Simulation summary

According to r²SCAN, TlRb2AsF6 (No. 146) has an enthalpy of formation of -2.47 eV atom⁻¹.
According to r²SCAN, CaZn2In (Pmma) has an enthalpy of formation of -0.36 eV atom⁻¹.